Calculated properties

* amorphous phase of InGaZnO₄ (3 K/ps quench), O atom (bonded to 2 In and 2 Ga; 3.98 Å from the defect) at interstitial H (charge -1; as a hydroxyl; nearest metals Ga at 2.4 Å, Ga at 2.4 Å, Zn at 2.5 Å, In at 3.1 Å and In at 3.2 Å): r2SCAN (remark: such values missed their lab check; a learned potential made the glass; metals trap two of the electrons, and in HSE06 such forms are almost never as stable as charge +1; includes a lasting rearrangement of the glass) C_Q(¹⁷O) -2.28 MHz, η_Q 0.57